With DFT (r2SCAN), we obtain for monoclinic Sr2SnF8 (space group C2/m, No. 12) a formation energy of -3.6 eV per atom.